DFT results

| Compound | System | Method | Remark | Result |
|---|---|---|---|---|
| intermediate complex in the ligand exchange Rh(C2H5)2Cl + Zn(C2H5)2 → Rh(C2H5)3 + Zn(C2H5)Cl in the gas phase | singlet state, off-pathway, with both old and new bonds present | ωB97X-D3(BJ) | - | S_rel (298 K, 1 bar, separated reactants as zero) -211.7 J/(mol K); Rh–Zn bond length (additional bond between the reactants) 2.55 Å; order of the additional rhodium-zinc bond between the two reacting species from Mayer analysis 0.15; Rh–C bond length (additional bond between the reactants) 2.51 Å; order of the additional rhodium-carbon bond between the two reacting species from Mayer analysis 0.17; Rh–H bond length (additional bond between the reactants) 2.03 Å |
| intermediate of the gas-phase ligand exchange Sc(Me-amd)Cp2 + AlH3 → ScH(Me-amd)Cp + AlH2Cp | singlet, with both the old and the new bonds; Me-amd: N,N'-dimethylacetamidinate | ωB97X-D3(BJ) | - | S_rel (298 K, 1 bar, separated reactants as zero) -156.9 J/(mol K); Sc–Al bond length (additional bond between the reactants) 3.23 Å; order of the additional scandium-aluminum bond between the two reacting species from Mayer analysis 0.22; Σq_Hirshfeld (atoms of reactant 1) 0.20 e |
| the reactant complex of the gas-phase abstraction Mo(PhEt)2 + CH3 → Mo(cyclo[C(CHCH3)CHCHCHCHCH])(PhEt) + CH4 | doublet; PhEt: ethylbenzene | ωB97X-D3(BJ) | - | S_rel (298 K, 1 bar, separated reactants as zero) -98.1 J/(mol K); Σq_Hirshfeld (atoms of reactant 1) 0.00 e; excess of spin-up over spin-down electrons on the first reactant's atoms 0.02 |
| product complex of the gas-phase silylation Ni(Me-amd)2 + Si2H6 → Ni(Me-amd)(SiH3) + SiH3N(C(CH3)(NCH3))(CH3) | singlet; Me-amd: N,N'-dimethylacetamidinate | ωB97X-D3(BJ) | - | S_rel (298 K, 1 bar, separated reactants as zero) -179.1 J/(mol K); Ni–Si bond length (additional bond between the reactants) 2.69 Å; order of the additional nickel-silicon bond between the two reacting species from Mayer analysis 0.21; Σq_Hirshfeld (atoms of reactant 1) 0.07 e |
| post-reaction complex of the gas-phase protolysis RuH(O)F3 + H2 → RuH2(O)F2 + HF | in the singlet electronic state | ωB97X-D3(BJ) | a species has a lower, rearranged form | S_rel (298 K, 1 bar, separated reactants as zero) -86.4 J/(mol K) |
| reactant complex of the gas-phase ligand exchange Ir(EtCp)(cod) + AlH3 → IrH(cod) + AlH2(EtCp) | singlet; cod: 1,5-cyclooctadiene | ωB97X-D3(BJ) | - | S_rel (298 K, 1 bar, separated reactants as zero) -166.5 J/(mol K); Ir–Al bond length (additional bond between the reactants) 2.75 Å; order of the additional iridium-aluminum bond between the two reacting species from Mayer analysis 0.36; Σq_Hirshfeld (atoms of reactant 1) 0.39 e |
| product complex (PC) of the gas-phase ligand-transfer reaction Ni(acac)2 + SiH2I2 → Ni(acac)I + SiH2IOC(CH3)(CHC(CH3)(O)) | triplet; acac: acetylacetonate | ωB97X-D3(BJ) | a ground state's spin is unsure | S_rel (298 K, 1 bar, separated reactants as zero) -188.5 J/(mol K) |
| product complex of the gas-phase ligand exchange Rh(hfac)(CO)2 + BH3 → RhH(CO)2 + BH2OC(CF3)(CHC(CF3)(O)) | singlet; hfac: hexafluoroacetylacetonate | ωB97X-D3(BJ) | - | S_rel (298 K, 1 bar, separated reactants as zero) -153.6 J/(mol K); Σq_Hirshfeld (atoms of reactant 1) 0.17 e |
| initial complex of RhCl(CO)2 with BBr3 on the gas-phase ligand-exchange pathway to RhBr(CO)2 + BBr2Cl | in the singlet electronic state | ωB97X-D3(BJ) | - | S_rel (298 K, 1 bar, separated reactants as zero) -175.5 J/(mol K); Rh–B bond length (additional bond between the reactants) 2.18 Å; order of the additional rhodium-boron bond between the two reacting species from Mayer analysis 0.67; Σq_Hirshfeld (atoms of reactant 1) 0.12 e |
| reactant complex of the gas-phase abstraction Ti(N(CH3)2)2Cl2 + OH → Ti(CH3NCH2)(N(CH3)2)Cl2 + H2O | doublet state | ωB97X-D3(BJ) | - | S_rel (298 K, 1 bar, separated reactants as zero) -140.2 J/(mol K); Ti–O bond length (additional bond between the reactants) 1.82 Å; order of the additional titanium-oxygen bond between the two reacting species from Mayer analysis 1.15; Σq_Hirshfeld (atoms of reactant 1) 0.17 e; excess of spin-up over spin-down electrons on the first reactant's atoms 0.99 |
| the reactant complex of the gas-phase oxidative addition CuI + CH3OH → CuH(CH3O)I | singlet | ωB97X-D3(BJ) | - | S_rel (298 K, 1 bar, separated reactants as zero) -129.7 J/(mol K); Σq_Hirshfeld (atoms of reactant 1) -0.21 e |
| initial complex of Al(CH3)2Cl with SnCl4 on the gas-phase ligand-exchange pathway to Al(CH3)Cl2 + Sn(CH3)Cl3 | in the singlet electronic state | ωB97X-D3(BJ) | - | S_rel (298 K, 1 bar, separated reactants as zero) -163.7 J/(mol K); Cl–Sn bond length (additional bond between the reactants) 2.64 Å; order of the additional chlorine-tin bond between the two reacting species from Mayer analysis 0.50; Σq_Hirshfeld (atoms of reactant 1) -0.02 e |
| the product complex of the gas-phase ligand exchange WOF4 + Al(C2H5)3 → WO(C2H5)F3 + Al(C2H5)2F | singlet | ωB97X-D3(BJ) | - | S_rel (298 K, 1 bar, separated reactants as zero) -187.5 J/(mol K); F–Al bond length (additional bond between the reactants) 1.87 Å; order of the additional fluorine-aluminum bond between the two reacting species from Mayer analysis 0.51; Σq_Hirshfeld (atoms of reactant 1) -0.10 e |
| product complex of the gas-phase abstraction Pt(CH3)2(cod) + O → Pt(CH2)(CH3)(cod) + OH | triplet; cod: 1,5-cyclooctadiene | ωB97X-D3(BJ) | - | S_rel (298 K, 1 bar, separated reactants as zero) -103.2 J/(mol K); Pt–O bond length (additional bond between the reactants) 2.16 Å; order of the additional platinum-oxygen bond between the two reacting species from Mayer analysis 0.75; Σq_Hirshfeld (atoms of reactant 1) 0.40 e; excess of spin-up over spin-down electrons on the first reactant's atoms 1.66 |
| initial complex of AlH2F with BH3 on the gas-phase ligand-exchange pathway to AlH3 + BH2F | in the singlet electronic state | ωB97X-D3(BJ) | - | S_rel (298 K, 1 bar, separated reactants as zero) -135.6 J/(mol K); Al–B bond length (additional bond between the reactants) 2.12 Å; order of the additional aluminum-boron bond between the two reacting species from Mayer analysis 0.41; H–B bond length (additional bond between the reactants) 1.28 Å; order of the additional hydrogen-boron bond between the two reacting species from Mayer analysis 0.53; Σq_Hirshfeld (atoms of reactant 1) 0.16 e |
| reactant complex of the gas-phase ligand exchange Ru(CH2CHCH2)2(cod) + Al(CH3)3 → Ru(CH2CHCH2)(CH3)(cod) + Al(CH2CHCH2)(CH3)2 | singlet; cod: 1,5-cyclooctadiene | ωB97X-D3(BJ) | - | S_rel (298 K, 1 bar, separated reactants as zero) -169.7 J/(mol K); Σq_Hirshfeld (atoms of reactant 1) 0.20 e |